{"formula": "Pt2Sn3", "sg": "P63/mmc", "case": "Sc-for-Pt substitution (Sc_Pt), 8.33% Sc-doped", "xc": "r2SCAN meta-GGA", "cell length a [Å]": 4.392, "unit-cell parameter c [Å]": 13.21, "average distance from the dopant site to its 8 nearest neighbors [Å]": 2.924, "per-atom volume change ΔV/V0 [%]": 2.126}
{"formula": "Ba2ZrRhO6", "sg": "Fm-3m", "case": "Nb substituting for Zr, 1 in 4", "xc": "r2SCAN meta-GGA", "cell length a [Å]": 8.168, "average distance from the dopant site to its 6 nearest neighbors [Å]": 2.003, "per-atom volume change ΔV/V0 [%]": -0.736}
{"formula": "HfCrN", "sg": "P4/nmm", "xc": "DFT (PBEsol)", "cell length a [Å]": 3.097, "unit-cell parameter c [Å]": 7.265, "ρ [g/cc]": 11.65, "mean nearest-neighbour distance [Å]": 2.088, "shortest nearest-neighbor distance [Å]": 2.034}
{"formula": "TaW2N3", "sg": "P3m1", "case": "C-for-N substitution (C_N) (site 3 of 6), substituted fraction x = 1/24", "xc": "DFT (PBEsol)", "cell length a [Å]": 2.981, "unit-cell parameter c [Å]": 18.71, "average distance from the dopant site to its 4 nearest neighbors [Å]": 2.089, "per-atom volume change ΔV/V0 [%]": 0.335}